Within r²SCAN+rVV10, monoclinic CuInMnTe3 in Cm, no. 8 is found to have a volume of 30.1 Å³ per atom.
Within r²SCAN+rVV10, orthorhombic La2Te5 in Cmcm, no. 63 is found to have a volume of 32.1 Å³ per atom.